formula; case; method; remark; result
HCHO(ads) → HCO(ads) + H(ads) on Ru(0001) at an O precoverage of 11.8 nm⁻²; lateral cell area: 1.02 nm²; harmonic transition-state theory on RPBE//rev-vdW-DF2; "the barrier may be too high, as the path starts above the reactants' lowest state; any barrier to entering the layer is left out"; log10 of the reactive uptake coefficient at 300 °C, excluding site blocking by the layer -13.5
the reaction CH3CH2OH* → CH2CH2OH* + H* on Ir(111) precovered with 1.9 (MeCp) per nm²; 1.61 nm² cell; harmonic transition-state theory on optB88-vdW//rev-vdW-DF2; "the same calculation in rev-vdW-DF2 missed its lab check on clean surfaces' barriers; any barrier to entering the layer is left out"; log10 of the reactive uptake coefficient at 300 °C, excluding site blocking by the layer -6.1
Si2H6 decomposition (Si2H6* → 2 SiH3*) on Si-terminated NiSi2(111) predosed with 5.2 CH2CHCH2 per nm²; lateral cell area: 1.15 nm²; harmonic transition-state theory on r2SCAN+rVV10//rev-vdW-DF2; "the same calculation in rev-vdW-DF2 missed its lab check on clean surfaces' barriers; the layer has a lower arrangement that the search missed; the surface itself rearranges; counts from the reactant's rearranged layer; the search may have missed a lower arrangement of the layer; no saddle, and the path may rise further"; log10 of the reactive uptake coefficient at 300 °C, excluding site blocking by the layer -22.7
WOF4* dissociation into WOF3* and F* on the Si-terminated (112) surface of tetragonal WSi2 with 7.2 preadsorbed H atoms per nm²; lateral cell area: 1.24 nm²; harmonic transition-state theory on optB88-vdW//rev-vdW-DF2; "the same calculation in rev-vdW-DF2 missed its lab check on clean surfaces' barriers; the barrier may be too high, as the path starts above the reactants' lowest state; the layer rearranges into a higher form than its reference, and a lower one may exist; any barrier to entering the layer is left out; may be too fast, as any rise to the separated fragments isn't counted"; log10 of the reactive uptake coefficient at 300 °C, excluding site blocking by the layer -4.8
RhF6(ads) → RhF5(ads) + F(ads) on Rh(111) at a H precoverage of 9.9 nm⁻²; lateral cell area: 1.01 nm²; harmonic transition-state theory on RPBE//rev-vdW-DF2; "any barrier to entering the layer is left out; may be too fast, as any rise to the separated fragments isn't counted"; log10 of the reactive uptake coefficient at 300 °C, excluding site blocking by the layer 0.0
MoO2I2(ads) → MoO2I(ads) + I(ads) on Mo(110) at an Al precoverage of 14.3 nm⁻²; lateral cell area: 1.12 nm²; harmonic transition-state theory on r2SCAN+rVV10//rev-vdW-DF2; "the same calculation in rev-vdW-DF2 missed its lab check on clean surfaces' barriers; may be too fast, as any rise to the separated fragments isn't counted"; log10 of the reactive uptake coefficient per gas-surface collision at T = 300 °C 0.0
the reaction Al(CH3)2Cl* → Al(CH3)Cl* + CH3* on Al-terminated RuAl(100) precovered with 2.5 Me-amd per nm²; 1.61 nm² cell, Me-amd: N,N'-dimethylacetamidinate; harmonic transition-state theory on RPBE//rev-vdW-DF2; "the layer rearranges into a higher form than its reference, and a lower one may exist; any barrier to entering the layer is left out; may be too fast, as any rise to the separated fragments isn't counted"; log10 of the reactive uptake coefficient at 300 °C, excluding site blocking by the layer -19.3
surface step Mo(CO)6* → Mo(CO)5* + CO* on Si-terminated tetragonal MoSi2(112) with a preadsorbed Mo coverage of 19.4 nm⁻²; lateral cell area: 1.65 nm²; harmonic transition-state theory on r2SCAN+rVV10//rev-vdW-DF2; "the same calculation in rev-vdW-DF2 missed its lab check on clean surfaces' barriers; only an estimate, as no saddle converged; may be too fast, as any rise to the separated fragments isn't counted"; log10 of the reactive uptake coefficient per gas-surface collision at T = 300 °C 0.0
surface reaction SiH3Cl_ad → SiH2Cl_ad + H_ad on Si-terminated CoSi2(111) in the presence of 9.9 coadsorbed Cl per nm²; lateral cell area: 1.12 nm²; harmonic transition-state theory on rev-vdW-DF2; "this method missed its lab check on clean surfaces' barriers; the layer has a lower arrangement that the search missed; the surface itself rearranges; the layer rearranges into a higher form than its reference, and a lower one may exist; may include a further rebuilding of the surface; DFT didn't follow the whole path"; log10 of the reactive uptake coefficient at 300 °C, excluding site blocking by the layer -15.3
reaction Co(acac)2* → Co(acac)* + acac* on Co/Si-terminated CoSi(100) precovered with 3.8 I per nm²; 1.56 nm² cell, acac: acetylacetonate; harmonic transition-state theory on RPBE//rev-vdW-DF2; "the surface itself rearranges; the search may have missed a lower arrangement of the layer; a lower path may have been missed; only an estimate, as no saddle converged; may be too fast, as any rise to the separated fragments isn't counted"; log10 of the reactive uptake coefficient at 300 °C, excluding site blocking by the layer -20.1
elementary step HCl* → Cl* + H* on the Si-terminated PtSi(011) surface in the b < a < c axis setting, bearing 10.1 pre-adsorbed F per nm²; lateral cell area: 1.58 nm²; harmonic transition-state theory on rev-vdW-DF2; "this method missed its lab check on clean surfaces' barriers; the layer has a lower arrangement that the search missed; the barrier may be far too high, as the path may not begin at the reactant's lowest pose; the surface itself rearranges; counts from the reactant's rearranged layer; the top may be too high, as its layer is in a higher form than the reactant's; may include a further rebuilding of the surface; the saddle is mainly another motion than the bond's breaking"; log10 of the reactive uptake coefficient at 300 °C, excluding site blocking by the layer -6.4
I elimination from adsorbed SiH2I2 to adsorbed SiH2I on Si-terminated IrSi(011) (lattice axes b < a < c) carrying 19.1 Ir/nm²; lateral cell area: 1.57 nm²; harmonic transition-state theory on optB88-vdW//rev-vdW-DF2; "the same calculation in rev-vdW-DF2 missed its lab check on clean surfaces' barriers; the surface itself rearranges; the saddle is mainly another motion than the bond's breaking"; log10 of the reactive uptake coefficient per gas-surface collision at T = 300 °C 0.0
reaction Cu(P(CH3)3)(Cp)* → Cu(cyclo[CCHCHCHCH])(P(CH3)3)* + H* on Al-terminated θ-CuAl2(001) precovered with 16.4 H per nm²; lateral cell area: 1.83 nm²; harmonic transition-state theory on RPBE//rev-vdW-DF2; "the surface itself rearranges; the layer rearranges into a higher form than its reference, and a lower one may exist; may include a further rebuilding of the surface; may be too fast, as any rise to the separated fragments isn't counted"; log10 of the reactive uptake coefficient at 300 °C, excluding site blocking by the layer -26.1